First-principles data

compound; space group; functional; result
(100)-oriented triclinic Cs8Pb7HgBr24 surface; P-1; r2SCAN+rVV10; γ_surf 0.22 J/m2
BaZn2(AsO4)2; R-3; r²SCAN; bulk modulus 67 GPa
orthorhombic BeSiN2; Pmc21; HSE06; theoretical band gap 6.41 eV
tetragonal FeNi15Cu4; P4/n; r²SCAN; ΔE_f 0.02 eV atom⁻¹